Simulation summary

antipolar orthorhombic Hf₀.₅Zr₀.₅O₂ (Pbca) with 12.5 cat.% Al, 6.25 cat.% Ge and charge-compensating oxygen vacancies (3.12% of O sites), fully relaxed, single Hf₁₃Zr₁₃Al₄Ge₂O₆₂ SQS by r²SCAN+rVV10 (remark: not checked against measurements) => shortest edge of the pseudocubic cell 4.978 Å, middle edge of the pseudocubic cell 5.034 Å, longest edge of the pseudocubic cell 5.152 Å
InGaZnO₄ (indium gallium zinc oxide) in P2/m, complex formed by nitrogen replacing oxygen and silicon replacing gallium, Ga and Zn ordered in rows, charge +1, spin 1/2, on the O site with 2 Ga and 2 Zn at a mean 2.03 Å, about C1 symmetry, nucleus: Zn with 4 O at 1.94 to 1.98 Å, 2.59 Å from the atom with the most spin by PBEsol on HSE06 geometries (remark: the isotropic part lacks core polarization) => isotropic ⁶⁷Zn hyperfine coupling a -11.0 MHz, axial ⁶⁷Zn hyperfine coupling b (A∥ = a + 2b) 2.46 MHz
hydroxylated monoclinic ZrO₂(1̄11) surface (4.5 bridging OH/nm²), C atom (in C6H5S; bonded to H and 2 C; one of 5 alike) of reacted PhSH (split into C6H5S (on Zr) and H (on O)), coverage = 0.75/nm2 by r²SCAN ΔSCF on r²SCAN+rVV10 geometries (remark: not checked against measurements; other products may be lower) => core-level C 1s binding-energy shift (relative to C bonded to H and 2 C in gaseous PhSH, 1.39 and 1.40 Å from its heavy neighbours) -1.36 eV, initial-state part of the C 1s shift (relative to C bonded to H and 2 C in gaseous PhSH, 1.39 and 1.40 Å from its heavy neighbours) -0.16 eV, final-state (screening) part of the C 1s shift (relative to C bonded to H and 2 C in gaseous PhSH, 1.39 and 1.40 Å from its heavy neighbours) -1.20 eV
clean (101̄0)-oriented GaN surface, reaction NH3(g) → NH2* + H* (dissociative adsorption; NH2 goes to the Al atom and H to the N atom) at two bonded surface atoms (bare Al and bare N), cell cross-section 1.32 nm² parallel to the surface by ωB97M-V//r²SCAN+rVV10 (remark: r2SCAN+rVV10 missed its lab check on barriers; a state may be no true minimum) => reverse barrier 1.29 eV
a-GaZnO (Ga:Zn = 1:1), Zn atom (neighbours O at 1.93, 1.97 and 1.99 Å; H at 1.80 Å; nearest metal Zn at 2.98 Å; 1.8 Å from the defect) at an O vacancy holding two H (charge +1; as two H on metals; the missing O was bonded to 2 Ga and 1 Zn; nearest metals Ga at 2.0 Å, Zn at 2.0 Å, Ga at 2.4 Å, Zn at 3.1 Å and Ga at 3.2 Å) by r²SCAN (remark: a learned potential made the glass; the structure isn't a minimum in HSE06; the isotropic part lacks core polarization; this form is never the stable one in HSE06) => isotropic ⁶⁷Zn hyperfine coupling 125 MHz, principal ⁶⁷Zn hyperfine value (smallest in size) 115 MHz, principal ⁶⁷Zn hyperfine value (middle in size) 119 MHz, principal ⁶⁷Zn hyperfine value (largest in size) 140 MHz
GaN (gallium mononitride), complex formed by magnesium replacing gallium and an interstitial fluorine atom, ground-state configuration in each charge state by DD-r²SCAN (remark: not checked against measurements) => lowest principal value of the elastic dipole (positive if it expands the crystal) (charge -2, Fermi level at the valence band top) 12.8 eV, middle principal value of the elastic dipole (positive if it expands the crystal) (charge -2, Fermi level at the valence band top) 13.6 eV, highest principal value of the elastic dipole (positive if it expands the crystal) (charge -2, Fermi level at the valence band top) 19.0 eV
Al_5 adsorbed on pristine β-Si₃N₄(0001), lowest-energy non-flat-lying structure by r²SCAN+rVV10 (remark: the surface is metastable, as it has a lower form) => shortest Al-Al distance within the cluster 2.48 Å, shortest distance to a surface N atom 1.86 Å, net Hirshfeld spin moment on the cluster 0.2 μB, adhesion energy against the free cluster frozen in this shape (positive if bound) 14.24 eV
bare Ru(0001) surface versus an amorphous Si₃N₄ surface with 4.3 NH₂ per nm² and 4.3 NH per nm², initial uptake of tetrakis(dimethylamido)titanium after the inhibitor (dimethylamino)trimethylsilane (100 Pa; a full layer wherever it stays), under 10 Pa of precursor by transition-state theory on rev-vdW-DF2//r²SCAN+rVV10 (no better than guessing on published processes) (remark: this method missed its lab check on sticking probabilities; first steps on ideal surfaces, not a film's selectivity; one patch of a glass that a learned potential made; the limits are for a further step that takes 1 s or no time; the slab has a lower form; this approach missed its lab check on selectivity; uptake on Ru(0001) may be too high) => lower limit of log10 of the uptake rate on Ru(0001) over that on Si3N4 (150 °C) -15.6, lower limit of log10 of the uptake rate on Ru(0001) over that on Si3N4 (250 °C) -13.1, lower limit of log10 of the uptake rate on Ru(0001) over that on Si3N4 (350 °C) -11.5, upper limit of log10 of the uptake rate on Ru(0001) over that on Si3N4 (150 °C) -12.4, upper limit of log10 of the uptake rate on Ru(0001) over that on Si3N4 (250 °C) -10.5, upper limit of log10 of the uptake rate on Ru(0001) over that on Si3N4 (350 °C) -9.2
AlAs (aluminium arsenide), cobalt replacing aluminum, total magnetic moment 2 μB for q = 0 and 3 μB for q = -1 by DD-r²SCAN (remark: such values missed their lab check) => relaxation energy (charge 0, from the geometry of charge -1) 0.10 eV, Huang Rhys factor (charge 0, from the geometry of charge -1) 4.3, effective phonon energy (charge 0, along the 0/-1 configuration coordinate) 20 meV, relaxation energy (charge -1, from the geometry of charge 0) 0.14 eV, Huang Rhys factor (charge -1, from the geometry of charge 0) 5.7, effective phonon energy (charge -1, along the 0/-1 configuration coordinate) 22 meV
TiSi (titanium monosilicide) in Pnma, free-standing (010) slab, 0.18 nm thick,, thickness of 1 atomic plane by PBEsol on rescaled r²SCAN geometries (remark: this method missed its lab check on elements' work functions; partly reconstructed from the ideal cut; counted from a Fermi level inside its gap) => work function 4.31 eV
Ru(0001), with a quarter layer of O in hcp hollows (2×2), surface Ru atom (bonded to H and 9 Ru, and to Si of the adsorbate; 1.1 Å below the adsorbate-free surface's top heavy atom) beside intact adsorbed SiH3, coverage 0.99 per nm² by r²SCAN on r²SCAN+rVV10 geometries (remark: at best metastable, as a reacted form is lower) => Bader charge of Ru (ground state) -0.07 e, Bader charge of Ru (with the core hole, counting its charge) -0.35 e
interstitial N₂ molecule in amorphous In-Ga-Zn oxide (In:Ga:Zn = 5:1:3), located by a void, where at net charge 0 it sits as N₂ in molecular form, one N free of metal bonds and the other forming a 2.48 Å Zn–N bond, electron chemical potential at the CBM, referred to gaseous N₂ by DD-PBE0 (remark: a learned potential made the glass; not checked against measurements; without dispersion; one site in one model) => formation energy (charge 0) 1.03 eV